Computed values

## single F atom adsorbed on the bcc W(110) surface in each periodic cell, 114 Å² surface supercell
r2SCAN meta-GGA results
avg. W-F bond length, deposit–substrate: 1.88 Å